DFT results

orthorhombic ZrGe2Te4 (Cmmm) / r2SCAN+rVV10 / total magnetic moment per atom: 0.0 μB per atom